DFT results

crystal & symmetry & functional & theoretical direct gap E_g,dir [eV] \\
\hline
NbTaBi2O8 & P2, #3 & HSEsol+SOC & 3.225 \\